DFT results

* rhombohedral B2PSb (space group R3m): OFR2 volume 14.9 Å^3/atom
* hexagonal Be5Zr (space group P6/mmm): DFT (PBEsol) (remark: without LO-TO splitting) highest phonon wavenumber at q = 0 (without LO–TO splitting) 702 cm^-1
* hexagonal Zr3IrZnNiAl3 (space group P-6): DFT (PBEsol) elastic tensor component C33 175.8 GPa, elastic tensor component C44 99.75 GPa, Poisson's ratio (Hill) 0.307, v_L (polycrystal) 5.531 km/s, polycrystalline transverse sound velocity 2.918 km/s, elastic-constant Debye temperature T_D 381.1 K
* rhombohedral Ca3AtI5 (space group R3): rVV10 volume 40.6 Å^3/atom
* rhombohedral In5P3Sb2 (space group R3m): HISS theoretical electronic band gap 0.15 eV
* monoclinic AlGaAsSb (space group Cc): rSCAN (remark: doubtful: it includes the strain energy of another functional's geometry) mixing energy relative to Al2AsSb and Ga2AsSb in the I-42d structure 3.283 meV per atom
* CoNiB2 (space group Amm2): WC (remark: doubtful: it includes the strain energy of another functional's geometry) formation enthalpy -0.35 eV atom⁻¹
* hexagonal Sc2SbBi (space group P6_3/mmc), 1 GPa: HSE06 hybrid DFT softest optical mode frequency at q = 0 (negative if unstable) 59.18 cm^-1
* monoclinic TaNbMo10 (space group C2/m): HSE06 hybrid DFT theoretical electronic band gap 0.00 eV
* Pt5NiSi3 (space group Amm2): r2SCAN meta-GGA ρ 14.72 g/cm^3, mean NN distance 2.386 Å, cell parameter a 3.581 Å, lattice parameter b 11.19 Å, cell length c 6.297 Å, average nearest-neighbor distance at the 12-coordinate Ni site 2.632 Å
* tetragonal BeZn3O4 (space group I-42m): r²SCAN+D3(BJ) (remark: without LO-TO splitting) highest phonon wavenumber at q = 0 (without LO–TO splitting) 686 cm^-1
* tetragonal LaAgZnGa2 (space group I-4m2): HSE06 hybrid DFT (remark: without LO-TO splitting) highest phonon wavenumber at q = 0 (without LO–TO splitting) 221 cm^-1
* SrZnInGa2 (space group Imm2): HSE06 hybrid DFT volume 22.6 Å^3/atom
* rhombohedral Bi4Se3 (space group R-3m): GFN1-xTB (tight binding) (remark: without LO-TO splitting) highest phonon wavenumber at q = 0 (without LO–TO splitting) 209 cm^-1
* Ta2CrIr (space group P4/mmm), at 16 GPa: r2SCAN meta-GGA softest optical mode frequency at q = 0 (negative if unstable) 120.3 cm^-1
* InAl5As3Bi3 (space group P3m1): HSE06 hybrid DFT theoretical electronic band gap 0.20 eV
* monoclinic MgLa2SiO6 (space group C2/m): r2SCAN meta-GGA (remark: without LO-TO splitting) highest phonon wavenumber at q = 0 (without LO–TO splitting) 772 cm^-1
* cubic Be5Co (space group F-43m): DFT-LDA N(E) within ~0.2 eV of E_F 0.437 states/eV per atom
* tetragonal Pb3GeSe4 (space group P4/mmm): r²SCAN+SOC (remark: doubtful: the gap is so narrow that the bands may be crossed or inverted) theoretical electronic band gap 0.02 eV
* orthorhombic Zn5SeTe4 (space group Imm2): r2SCAN meta-GGA theoretical electronic band gap 1.58 eV
* tetragonal AgNi2Sn (space group P4/mmm): DFT (PBEsol) bulk modulus B 157 GPa
* tetragonal Li2BaAsP (space group I4mm): LAK hole effective mass (harmonic mean over directions) 0.498 m_e
* PdCu3N (space group Pm-3m): r2SCAN meta-GGA formation enthalpy 0.04 eV atom⁻¹
* tetragonal SnGe3 (space group P-4m2), ε_biax = +0.5% in the (001) plane: DFT (PBEsol) volume 25.8 Å^3/atom